Computed values

HSE06@PBE run on MgHgZnTe3 (magnesium mercury zinc telluride) (Imm2), (100) face, film 8.9 angstroms in thickness finished: calculated energy band gap = 2.1 eV
PBE+D3(BJ) run on AuCuIn2O4 (C2/m), (010) surface, 8.3 Å film (remark: doubtful: the gap is so narrow that the bands may be crossed or inverted) finished: calculated energy band gap = 0.1 eV